Ir₄MgTh (F4̄3m, cubic)
functional: r2SCAN
g(E_F): 0.60 per eV per atom

Pb₂AgCsCl₇ (I4̄m2, tetragonal)
functional: r2SCAN+rVV10
V/N: 30 Å3/atom

In₂Ba₂As₃ (C2/m, monoclinic)
functional: r2SCAN+rVV10
n(Ba 5p) per atom summed over filled states: 6.0
barium 5p band centre (filled states only, Fermi level at zero): -13.83 eV
n(In 5s) per atom summed over filled states: 1.2
indium 5s band centre (filled states only, Fermi level at zero): -5.67 eV
n(In 5p) per atom summed over filled states: 1.8
n(As 4s) per atom summed over filled states: 1.7

HoTlGeBr₆ (P312, trigonal)
functional: HSE06
remark: 4f levels left out
calculated E_g: 3.9 eV